Q: What does r2SCAN meta-GGA give for a substitutional Br impurity in diamond cubic silicon in Fd-3m (charge +1) (remark: rough, as its electronic state depends on the k-points)?
A: The distance between Br and its nearest Si neighbour is 2.62 Å, the k_stretch(Br–Si) for the nearest Si is 0.2 eV/Å², the bromine–silicon separation for the 2nd through 4th closest neighboring silicon atoms is 2.76 Å and the k_stretch(Br–Si) for the 2nd–4th closest Si atoms to Br is -0.2 eV/Å².